DFT results

1. CdHf electrode on amorphous zirconia: DFT (r2SCAN) (remark: a learned potential made the glass) metal work function after separation from the dielectric 3.70 eV, work per unit area to separate the interface without relaxation 2.08 J/m2